one B atom on unsupported pristine monolayer WSe2 in the 1H phase, at the transition state for permeation | r²SCAN+rVV10 (remark: bonds of the sheet break open; the top is no saddle, but the path's highest minimum) | E_def(sheet): 1.84 eV | total magnetic moment: 1 μB
one titanium atom on an unsupported, defect-free monolayer of 1H-MoSe2, at the saddle point for penetration through the sheet | r²SCAN+rVV10 (remark: the saddle is unconfirmed; the highest hop lies on one face, not in the crossing) | sheet distortion energy (E_dist): 4.13 eV
one Sr atom on free-standing monolayer 1H-TaS2 with O in place of one S of the upper face, at the transition state for passing through | rev-vdW-DF2 | sheet distortion energy (E_dist): 4.02 eV
one Sr atom on free-standing pristine monolayer 1T-HfS2, at the transition state for passing through | r²SCAN+rVV10 | sheet distortion energy (E_dist): 5.64 eV